Calculations on Mg3STe2 [P-3m1] with GGA-PBEsol yield a bulk elastic modulus of 57 GPa. With r²SCAN, we obtain for AgZr2Sn [I4/mmm] an E_form of -0.34 eV atom⁻¹. Calculations on CoFe2Mn2Ni [P4mm, tetragonal] with r²SCAN+rVV10 yield a magnetic moment of 2.59 μ_B/atom. With vdW-DF-cx, we obtain for CaINSr [P-3m1, trigonal] (remark: doubtful) a harmonic average of the effective mass of holes over crystal directions of 4.103 m0. Calculations on lanthanum trialuminide (LaAl3) [Pmmn, orthorhombic] with r²SCAN+SOC yield a density of electronic states g(E) within roughly 0.2 eV on either side of the Fermi level of 0.324 states/eV per atom. Calculations on Sn3Si4Ge2C3 [Cm] with optB86b-vdW (remark: doubtful: it includes the strain energy of another functional's geometry) yield a formation energy referenced to the R3m phases of SnGe2C and SnSi2C of 43.82 meV atom⁻¹. With GGA-PBEsol, we obtain for Ta3Nb5Pt2 [Amm2] a bulk elastic modulus of 210 GPa. Calculations on Ga2Ru3W [P4/mmm, tetragonal] with GGA-PBEsol yield a mean atomic volume of 13.8 A^3/atom. Calculations on BiIn4P2Sb [P-4m2, tetragonal] with PBEsol+D3 (remark: without LO-TO splitting) yield a top zone-centre optical mode of 297 cm⁻¹. With GGA-PBEsol, we obtain for AlKSi [P-6m2, hexagonal] an E_form of -0.02 eV atom⁻¹. Calculations on AlCdGaSSe3 [P1, triclinic] with TM (remark: doubtful: the cell isn't fully relaxed) yield a harmonic average of the effective mass of holes over crystal directions of 0.473 m0. Calculations on Mo3RhPt2 [P4/mmm] with HISS+SOC yield a calculated VBM–CBM gap of 0.00 eV.